Calculated properties

Compound  Case  Theory  Remark  Most stable charge state over the full Si bandgap [e]
near-interface N dangling-bond defect (N bonded to two Si) with additional H in Si$_2$N$_2$O/Si(001)  in the amorphous Si$_2$N$_2$O, 4.7 Å away from interface 2  HSE06  one site in one model; shallow levels aren't counted; a lower structure may be missing  0.00
Si dangling bond (backed by two Si and one O) with P in place of the Si near the interface of HfO2 on Si(001)  bottom interface Si(001)/HfO$_2$, no. 2, 0.6 Å on the Si side  HISS  one site in one model; shallow levels aren't counted  0.00